ilmenite-type ZnMnO$_3$, at 300 K by r2SCAN+U → grain-interior phonon thermal conductivity parallel to a at 100 nm grain size 7.3 W m-1 K-1, lattice thermal conductivity κ$_L$ of an individual 100 nm crystallite along the b axis 7.3 W m-1 K-1, phonon thermal conductivity in the c direction inside one 100 nm grain 4.7 W m-1 K-1
Ba3SiS5 in Pnma, at 300 K by r2SCAN+rVV10 → grain-interior phonon thermal conductivity parallel to a at 100 nm grain size 0.76 W m-1 K-1, lattice thermal conductivity κ$_L$ of an individual 100 nm crystallite along the b axis 0.95 W m-1 K-1, phonon thermal conductivity in the c direction inside one 100 nm grain 0.87 W m-1 K-1
Li$_3$Y(BO$_3$)$_2$ in P2$_1$/c, No. 14, at 300 K by r2SCAN meta-GGA → grain-interior phonon thermal conductivity parallel to a at 100 nm grain size 3.0 W m-1 K-1, lattice thermal conductivity κ$_L$ of an individual 100 nm crystallite along the b axis 2.3 W m-1 K-1, phonon thermal conductivity in the c direction inside one 100 nm grain 2.5 W m-1 K-1
CaAl$_2$Te$_4$ in P4/nbm, No. 125, at 300 K by r2SCAN+rVV10 → grain-interior phonon thermal conductivity parallel to a at 100 nm grain size 0.92 W m-1 K-1, lattice thermal conductivity κ$_L$ of an individual 100 nm crystallite along the b axis 0.92 W m-1 K-1, phonon thermal conductivity in the c direction inside one 100 nm grain 2.2 W m-1 K-1
LiBa2GaS4 in P21/m, at 300 K by r2SCAN+rVV10 → grain-interior phonon thermal conductivity parallel to a at 100 nm grain size 0.73 W m-1 K-1, lattice thermal conductivity κ$_L$ of an individual 100 nm crystallite along the b axis 0.83 W m-1 K-1, phonon thermal conductivity in the c direction inside one 100 nm grain 0.95 W m-1 K-1
AgCuSb2Se4 in C2, at 300 K by r2SCAN+rVV10 → grain-interior phonon thermal conductivity parallel to a at 100 nm grain size 0.63 W m-1 K-1, lattice thermal conductivity κ$_L$ of an individual 100 nm crystallite along the b axis 0.46 W m-1 K-1, phonon thermal conductivity in the c direction inside one 100 nm grain 0.77 W m-1 K-1
Sc2CF2 in P-3m1, at 300 K by r2SCAN+rVV10 → grain-interior phonon thermal conductivity parallel to a at 100 nm grain size 10 W m-1 K-1, lattice thermal conductivity κ$_L$ of an individual 100 nm crystallite along the b axis 10 W m-1 K-1, phonon thermal conductivity in the c direction inside one 100 nm grain 4.1 W m-1 K-1
Sr$_5$Si$_2$P$_6$ in Pbam, No. 55, at 600 K by r2SCAN+rVV10 → grain-interior phonon thermal conductivity parallel to a at 100 nm grain size 0.99 W m-1 K-1, lattice thermal conductivity κ$_L$ of an individual 100 nm crystallite along the b axis 0.92 W m-1 K-1, phonon thermal conductivity in the c direction inside one 100 nm grain 2.4 W m-1 K-1
DyWB$_4$ in Pbam, No. 55, at 300 K by r2SCAN meta-GGA → grain-interior phonon thermal conductivity parallel to a at 100 nm grain size 14 W m-1 K-1, lattice thermal conductivity κ$_L$ of an individual 100 nm crystallite along the b axis 11 W m-1 K-1, phonon thermal conductivity in the c direction inside one 100 nm grain 14 W m-1 K-1
LaHfNbO$_6$ in P-31c, No. 163, at 600 K by r2SCAN meta-GGA → grain-interior phonon thermal conductivity parallel to a at 100 nm grain size 2.0 W m-1 K-1, lattice thermal conductivity κ$_L$ of an individual 100 nm crystallite along the b axis 2.0 W m-1 K-1, phonon thermal conductivity in the c direction inside one 100 nm grain 1.5 W m-1 K-1
epsilon-bismuth(III) oxide, at 300 K by r2SCAN meta-GGA → grain-interior phonon thermal conductivity parallel to a at 100 nm grain size 0.79 W m-1 K-1, lattice thermal conductivity κ$_L$ of an individual 100 nm crystallite along the b axis 2.3 W m-1 K-1, phonon thermal conductivity in the c direction inside one 100 nm grain 1.2 W m-1 K-1
double perovskite strontium yttrium tantalate, at 300 K by r2SCAN meta-GGA → grain-interior phonon thermal conductivity parallel to a at 100 nm grain size 2.4 W m-1 K-1, lattice thermal conductivity κ$_L$ of an individual 100 nm crystallite along the b axis 2.3 W m-1 K-1, phonon thermal conductivity in the c direction inside one 100 nm grain 2.5 W m-1 K-1
La2HfO5 in Pnma, at 300 K by r2SCAN meta-GGA → grain-interior phonon thermal conductivity parallel to a at 100 nm grain size 2.3 W m-1 K-1, lattice thermal conductivity κ$_L$ of an individual 100 nm crystallite along the b axis 5.5 W m-1 K-1, phonon thermal conductivity in the c direction inside one 100 nm grain 1.9 W m-1 K-1
YTeF in P4/nmm, No. 129, at 300 K by r2SCAN+rVV10 → grain-interior phonon thermal conductivity parallel to a at 100 nm grain size 2.1 W m-1 K-1, lattice thermal conductivity κ$_L$ of an individual 100 nm crystallite along the b axis 2.1 W m-1 K-1, phonon thermal conductivity in the c direction inside one 100 nm grain 0.88 W m-1 K-1
GaS in R3m, at 600 K by r2SCAN+rVV10 → grain-interior phonon thermal conductivity parallel to a at 100 nm grain size 10 W m-1 K-1, lattice thermal conductivity κ$_L$ of an individual 100 nm crystallite along the b axis 10 W m-1 K-1, phonon thermal conductivity in the c direction inside one 100 nm grain 0.64 W m-1 K-1
2H-LiNbS$_2$ in P6$_3$/mmc, No. 194, at 300 K by r2SCAN meta-GGA → grain-interior phonon thermal conductivity parallel to a at 100 nm grain size 13 W m-1 K-1, lattice thermal conductivity κ$_L$ of an individual 100 nm crystallite along the b axis 13 W m-1 K-1, phonon thermal conductivity in the c direction inside one 100 nm grain 1.9 W m-1 K-1